First-principles data

We ran PBE+D3(BJ) on Pt2Sn2S7Se [No. 8] (uniaxially strained by -1.5% along [100]) and found that its hole mass (harmonic mean over directions) is 0.543 m_e, its energy relative to the unstrained cell is 0.407 meV/atom and its uniaxial stress, positive in tension is -0.366 GPa.

We ran PBEsol on SnAl2SrO6 [No. 121] and found that its hole mass (harmonic mean over directions) is 1.153 m_e.

When w-BN [P63mc] is calculated with GLLB-SC, the hole mass (harmonic mean over directions) is 0.719 m_e.

We ran PBEsol on Al4ScBN6 [No. 156] and found that its hole mass (harmonic mean over directions) is 1.068 m_e.

We ran PBE+D3 on Ga4TeSe2S [No. 156] and found that its hole mass (harmonic mean over directions) is 0.240 m_e.

We ran LDA on Na6TaNbO16 [C2] (remark: doubtful) and found that its hole mass (harmonic mean over directions) is 5.186 m_e.

We ran LDA on WSnO5 [No. 6] (under +3.6% shear between [100] and [010]) (remark: doubtful: the cells may differ in a second way, such as a distortion that only some of them made, so their differences needn't come from the stated change) and found that its hole mass (harmonic mean over directions) is 2.215 m_e.

We ran LDA on AlGaIn2O6 [No. 8] ((001) in-plane biaxial strain of +3%) (remark: doubtful) and found that its hole mass (harmonic mean over directions) is 1.701 m_e.

When AgLi2SbBr6 [No. 225] is calculated with r2SCAN, the hole mass (harmonic mean over directions) is 0.316 m_e.

When Al2LiNaO4 [No. 12] is calculated with PBE (remark: doubtful), the hole mass (harmonic mean over directions) is 2.381 m_e.

When HfZrPb2O6 [No. 123] is calculated with PBE (remark: doubtful), the hole mass (harmonic mean over directions) is 0.481 m_e.

When 2H-SiC [P63mc] (-1.5% uniaxial strain along [0001], other dimensions held) is calculated with PBEsol, the hole mass (harmonic mean over directions) is 0.625 m_e, the energy relative to the unstrained cell is 4.080 meV/atom and the uniaxial stress, positive in tension is -8.401 GPa. When unstrained SiC (α, P63mc) is measured, the hole mass is 1 m_e (weighted average).

We ran PBEsol on GeSi4 [No. 160] ((10-10)-plane biaxial strain: +2%, cell clamped out of plane) and found that its hole mass (harmonic mean over directions) is 0.177 m_e, its energy relative to the unstrained cell is 10.60 meV/atom and its mean in-plane stress, positive in tension is 4.033 GPa.

When SnGeSi2O8 [No. 5] is calculated with revPBE, the hole mass (harmonic mean over directions) is 3.602 m_e.

When LuScO3 [No. 146] is calculated with PBE, the hole mass (harmonic mean over directions) is 1.318 m_e and the energy relative to the R32 order is -10.70 meV/atom.

We ran PBE on CdHgZnTe3 [Cm] (remark: doubtful: the gap is so narrow that the bands may be inverted) and found that its hole mass (harmonic mean over directions) is 0.058 m_e.

When K2PdCl4 [P4/mmm] (+3.6% biaxial strain in the (100) plane, other dimensions held) is calculated with r2SCAN (remark: doubtful), the hole mass (harmonic mean over directions) is 3.102 m_e.

We ran PBEsol on Al5Ga2As5Sb2 [No. 160] (remark: doubtful: the gap is so narrow that the bands may be inverted) and found that its hole mass (harmonic mean over directions) is 0.162 m_e.

We ran PBE on ZrHf3S8 [No. 25] and found that its hole mass (harmonic mean over directions) is 0.395 m_e.

We ran PBE on Tl3AsSe2S [Cm] (+1.6% uniaxial strain along [001]) and found that its hole mass (harmonic mean over directions) is 0.474 m_e, its energy relative to the unstrained cell is 0.399 meV/atom and its uniaxial stress, positive in tension is 0.256 GPa.

We ran r2SCAN+D3(BJ) on HgMg6Te7 [No. 160] (in the unit cell of Cd6HgTe7) and found that its hole mass (harmonic mean over directions) is 0.290 m_e.

When AlGaN2 [No. 8] ((001) in-plane biaxial strain of +2%) is calculated with PBE, the hole mass (harmonic mean over directions) is 0.592 m_e, the energy relative to the unstrained cell is 9.440 meV/atom and the mean in-plane stress, positive in tension is 6.695 GPa.

When La4Y2O9 [R3] (-1% biaxial strain in the (0001) plane) is calculated with PBEsol, the hole mass (harmonic mean over directions) is 2.272 m_e, the energy relative to the unstrained cell is 2.427 meV/atom and the mean in-plane stress, positive in tension is -2.622 GPa.

When AlGa2As3 [No. 44] is calculated with PBEsol, the hole mass (harmonic mean over directions) is 0.126 m_e.